Within DFT (LDA), substitutional P on the Se site in trigonal hafnium diselenide (P-3m1) (biaxial ε_∥ = -0.75% on (0001), doping level 1/18) (remark: doubtful: it includes the strain energy of another functional's geometry) is found to have a substitution energy of 1.72 eV.

Substitutional In on the Si site (site 1 of 3) in trigonal TiSi₃C₄ (P3m1) (1 in every 12 substituted) was studied in DFT (LDA) (remark: doubtful: it includes the strain energy of another functional's geometry), where its substitution energy equals 3.99 eV.

Within DFT-PBE, substitutional Hg on the Ga site (4-fold site) in triclinic GaInO₃ (P1) (1 in every 6 substituted) is found to have a substitution energy of 5.25 eV.

Within MACE-MPA-0 (machine-learned potential), substitutional Ni on the Cu site in chalcopyrite copper gallium diselenide (1 in every 8 substituted) is found to have a substitution energy of 0.52 eV.

Substitutional Br on the S site (site 2 of 6) in monoclinic Mo₃TaS₆Se₂ (Pm) (1 in every 12 substituted) was studied in r²SCAN+D3(BJ), where its substitution energy equals 0.00 eV.

Substitutional Fe on the Ir site in A15 IrTi₃ (Pm-3n) (1 in every 8 substituted) was studied in DFT-PBE, where its substitution energy equals 2.18 eV.

Within DFT-r2SCAN, substitutional Al on the Si site (next to 2 Ni and 4 Pt) in monoclinic NiPt₃Si₄ (Pm) (1 in every 16 substituted) (remark: doubtful: it includes the strain energy of another functional's geometry) is found to have a substitution energy of -0.86 eV.

Substitutional Bi on the Ge site (site 4 of 6) in monoclinic Ge₆Si (C2/m) (1 in every 36 substituted) was studied in SevenNet-l3i5 (machine-learned potential), where its substitution energy equals 0.86 eV.

Within PBE+D3(BJ), substitutional P on the S site (site 3 of 3) in trigonal ordered MoS₁.₅Se₀.₅ (P3m1) (1 in every 12 substituted) is found to have a substitution energy of 1.63 eV.

Within DFT-PBE, substitutional Ni on the Pt site in MnP-type platinum silicide (1 in every 16 substituted) is found to have a substitution energy of 0.34 eV.

P substituting for C in Ga2CO (P3m1) (1 in 9) was studied in DFT-PBE (remark: doubtful: it includes the strain energy of another functional's geometry), where its substitution energy equals -1.46 eV.

Substitutional N on the O site (site 2 of 4) in trigonal PtRhO₄ (P3m1) (1 in every 16 substituted) was studied in PBE+D3(BJ), where its substitution energy equals 2.74 eV.

Substitutional In on the Cd site in tetragonal CdLi₂GeSe₄ (I-42m) (1 in every 5 substituted) was studied in DFT-r2SCAN (remark: doubtful), where its substitution energy equals 0.76 eV.

Substitutional Si on the Al site in tetragonal Al₄CuRu (I422) (1 in every 16 substituted) was studied in DFT-PBEsol, where its substitution energy equals 0.14 eV.

Li substituting for Mg in Mg (Fm-3m) (1 in 27) was studied in DFT-r2SCAN, where its substitution energy equals -0.08 eV.

Substitutional Zn on the Ga site (site 2 of 5) in monoclinic Al₂Ga₅As₇ (Cm) (1 in every 15 substituted) was studied in DFT-PBEsol (remark: doubtful), where its substitution energy equals 0.72 eV.